Simulation summary

monoclinic HfO₂, oxygen vacancy (VO), oxygen site having 3 hafnium neighbours, mean distance 2.08 Å, excess of spin-up over spin-down worth 0 μB at charge +2 and 1 μB at charge +1
functional: DD-r2SCAN
remark: such values missed their lab check
ΔE_rel at q = +2, initial geometry q = +1: 1.30 eV
dimensionless Huang–Rhys coupling constant S for the defect relaxing in charge state +2 from its charge +1 geometry: 44
effective vibrational energy ħΩ of the charge +2 state along the +2/+1 configuration coordinate: 25 meV
ΔE_rel at q = +1, initial geometry q = +2: 1.30 eV
dimensionless Huang–Rhys coupling constant S for the defect relaxing in charge state +1 from its charge +2 geometry: 42
effective vibrational energy ħΩ of the charge +1 state along the +2/+1 configuration coordinate: 26 meV

monoclinic ZrO2 [P21/c], Te on O's site, on the O site with 4 Zr neighbours at a mean 2.21 Å, net spin 1 μB at charge +5 and 0 μB at charge +4, in a metastable form at charge +4
functional: DD-r2SCAN
remark: it has rearranged away from the named sites; one charge is never the lowest (negative U); an unsure charge correction; such values missed their lab check
ΔE_rel at q = +5, initial geometry q = +4: 0.91 eV
dimensionless Huang–Rhys coupling constant S for the defect relaxing in charge state +5 from its charge +4 geometry: 28
effective vibrational energy ħΩ of the charge +5 state along the +5/+4 configuration coordinate: 26 meV
ΔE_rel at q = +4, initial geometry q = +5: 0.94 eV
dimensionless Huang–Rhys coupling constant S for the defect relaxing in charge state +4 from its charge +5 geometry: 29
effective vibrational energy ħΩ of the charge +4 state along the +5/+4 configuration coordinate: 26 meV

monoclinic InGaZnO₄ [P2/m], iridium substitutional on gallium (IrGa), cation-ordered structure, total magnetic moment 1 μB for q = +3 and 0 μB for q = +2
functional: DD-r2SCAN
remark: such values missed their lab check
ΔE_rel at q = +3, initial geometry q = +2: 0.82 eV
dimensionless Huang–Rhys coupling constant S for the defect relaxing in charge state +3 from its charge +2 geometry: 20
effective vibrational energy ħΩ of the charge +3 state along the +3/+2 configuration coordinate: 33 meV
ΔE_rel at q = +2, initial geometry q = +3: 0.91 eV
dimensionless Huang–Rhys coupling constant S for the defect relaxing in charge state +2 from its charge +3 geometry: 23
effective vibrational energy ħΩ of the charge +2 state along the +3/+2 configuration coordinate: 34 meV

α-Al₂O₃ [R3̄c], interstitial rhodium (Rhᵢ), M_tot = 2 μ_B at q = +1, M_tot = 1 μ_B at q = 0
functional: DD-r2SCAN
remark: such values missed their lab check
ΔE_rel at q = +1, initial geometry q = 0: 2.43 eV
dimensionless Huang–Rhys coupling constant S for the defect relaxing in charge state +1 from its charge 0 geometry: 85
effective vibrational energy ħΩ of the charge +1 state along the +1/0 configuration coordinate: 25 meV
ΔE_rel at q = 0, initial geometry q = +1: 2.04 eV
dimensionless Huang–Rhys coupling constant S for the defect relaxing in charge state 0 from its charge +1 geometry: 64
effective vibrational energy ħΩ of the charge 0 state along the +1/0 configuration coordinate: 27 meV